Calculated properties

[scattering in proportion to the density of states in PBEsol with spin-orbit coupling] tetragonal HoAlSiO (space group P4/nmm), temperature: 300, doping: 20: Seebeck coefficient at room temperature and an electron concentration of 10²⁰ cm⁻³ with a scattering rate proportional to the density of states = -55 uV/K, p-type Seebeck coefficient S (10²⁰ cm⁻³, 300 K, DOS-proportional scattering) = -19 uV/K